r2SCAN ΔSCF on r2SCAN+rVV10 geometries predicts that a surface Sb atom (bonded to 3 Ga; level with the surface's top heavy atom; one of 6 alike) of clean (110) surface of GaSb (remark: the substrate's Sb line converged slowly) has an initial-state part of the Sb 3d5/2 shift (relative to the substrate's own line) of -0.38 eV.